crystal & symmetry & method & net magnetization [μB/atom] \\
\hline
Ti2RhCu2Ge2Si2 & P212121 & r²SCAN & 0.0 \\
monoclinic CaMn$_{2}$Fe$_{14}$O$_{24}$ & Cm & r2SCAN+U & 1.0 \\
tetragonal WReB$_{2}$ & I4$_{1}$md & r²SCAN & 0.0 \\
3R-GaSe & - & r2SCAN+rVV10 & 0.0 \\
hexagonal LiNi & P$\bar{6}$m2 & GGA-PBEsol & 0.0 \\
monoclinic CuSeS$_{3}$ & C2 & r2SCAN+rVV10 & 0.0 \\
tetragonal NaCaFeO$_{2}$F$_{2}$ & P4/nmm & r2SCAN+U & 0.0 \\
CrZr2AsSe4 & P3m1 & r2SCAN+rVV10 & 0.0 \\